{"compound": "C15 YbNi2", "system": "neutral Ni vacancy, cell size N_atoms = 24", "method": "DFT-r2SCAN", "electronic density of states near the Fermi level (within about 0.4 eV) [states/eV per atom]": 0.732}
{"compound": "Rb2Zn2OS2", "space_group": "C2/m", "system": "neutral Zn vacancy, cell size N_atoms = 28", "method": "GAM", "remark": "doubtful: the moment doesn't fit the electron count, so bands are partly filled on this k-mesh", "net spin magnetisation per cell [μB]": 1.838, "largest on-site spin moment [μB]": 0.581}
{"compound": "HfZrCS", "space_group": "P-6m2", "system": "N on the C site, 1 of 8 replaced", "method": "DFT-r2SCAN", "a [Å]": 3.399, "lattice parameter c [Å]": 12.09, "average distance from the dopant site to its 6 nearest neighbors [Å]": 2.305, "change in cell volume per atom [%]": -0.484}
{"compound": "TaW3N4", "space_group": "Pmm2", "system": "neutral N vacancy (site 3 of 4), cell size N_atoms = 32", "method": "DFT-r2SCAN", "average outward relaxation of the first-neighbor shell around the defect [Å]": -0.017, "largest atomic shift in the host crystal [Å]": 0.039}
{"compound": "AlCu(010) surface", "space_group": "P21/m", "system": "8.0 Å thick film", "method": "HSE12", "work function φ [eV]": 4.57}
{"compound": "LaAlGe2", "space_group": "P-3m1", "method": "SevenNet-0 (machine-learned potential)", "formation enthalpy [eV/atom]": -0.58}
{"compound": "Cs2Cd2OSe2", "space_group": "C2/m", "system": "(010) surface, 8.7 Å film", "method": "EV93", "calculated lowest direct bandgap [eV]": 1.745}
{"compound": "NaLiZnO2", "space_group": "C2/m", "method": "DFT-PBEsol", "remark": "without LO-TO splitting", "highest Γ-point phonon frequency [1/cm]": 599}